Calculated properties

RaMn2O3 (radium manganese oxide) [C2/m], F_i[0] defect, 36-atom cell, from the pure elements by HSE06 -> formation energy -2.4 eV
Pt5B2 (platinum boride) [C2/c] by PBEsol -> volume 13 Å³/atom